According to r²SCAN, Cu3IrMg2 (space group R-3m) has a shortest Cu–Cu bond length of 2.41 Å, a dNN(Ir–Cu) of 2.57 Å and a dNN(Mg–Ir) of 2.83 Å. At the r²SCAN level, Ga2IrCo (space group Fm-3m) shows a 3d-projected local density of states at the Fermi level per eV per cobalt atom of 0.34, a 5d-projected local density of states at the Fermi level per eV per iridium atom of 0.27, a 4s-projected local density of states at the Fermi level per eV per gallium atom of 0.024 and a 4p-projected local density of states at the Fermi level per eV per gallium atom of 0.12. According to r²SCAN, IrZr3 (space group I-42m) has an average Bader charge of Zr of 0.92 e and an average Bader charge of Ir of -2.75 e. At the r²SCAN level, Mg2IrZn3 (space group R-3m) shows a N(EF) of 0.34 per eV per atom.